Simulation summary

When Rh(CH$_2$CHCH$_2$)(CO)$_2$* dissociation to Rh(CH$_2$CHCH)(CO)$_2$* + H* at the (111) surface of rhodium is calculated with harmonic transition-state theory on rev-vdW-DF2 (remark: this method missed its lab check on barriers), the log10 of the forward rate constant in s⁻¹ (200 °C) is 6.8, the log10 of the forward rate constant in s⁻¹ (300 °C) is 7.7, the log10 of the forward rate constant in s⁻¹ (400 °C) is 8.4, the log10 of the backward rate constant in s⁻¹ (300 °C, per site at unit coverages) is 5.5 and the log10 of the reaction probability per collision from the gas (300 °C) is 0.0.
When the gas-phase dissociative ionization e⁻ + Al(OiPr)3 → Al(OiPr)2⁺ (rearranged) + OiPr + 2 e⁻ is calculated with ωB97M-V//ωB97X-D3(BJ) (remark: not checked against measurements), the thermochemical threshold energy at 0 K is 11.44 eV.
When outdiffusion of hydrogen at the CoSi$_2$(111) surface with Si termination (θ_H = 2.0 atoms/nm², lowest minimum 2.58–5.16 Å deep → lowest subsurface minimum ≤ 2.58 Å deep, tunneling excluded) is calculated with r2SCAN+rVV10 + harmonic transition-state theory on rescaled rev-vdW-DF2 geometries and vibrations (remark: not checked against measurements; the thin clean slab is slightly more stable with its upper planes slid), the log10 of the rate constant in s⁻¹ (200 °C) is 11.6, the log10 of the rate constant in s⁻¹ (300 °C) is 11.9 and the log10 of the rate constant in s⁻¹ (400 °C) is 12.2.
When electron-impact ion-pair formation from gas-phase MoSF giving MoF⁺ and S⁻ is calculated with B2GP-PLYP-D3(BJ)//ωB97X-D3(BJ) (remark: not checked against measurements), the thermochemical threshold energy at 0 K is 10.56 eV.